Computed values

[DFT-LDA] VOBr2I (C2/m) (remark: doubtful: it includes the strain energy of another functional's geometry): E_form = -1.59 eV atom⁻¹
[HSE] Ca2TiNi3As4 (C222), Pb substituting for As (site 3 of 3), 1 in 12 (remark: doubtful: the average over energy may be far from the value at the Fermi level itself, and can even change the other way): average DOS within approximately ±0.4 eV of the Fermi level = 0.289 states/eV per atom